Compound	Symmetry	Functional	Volume [Å³ per atom]
orthorhombic FeNd3O6	Cmc2_1, No. 36	DFT (r2SCAN)	15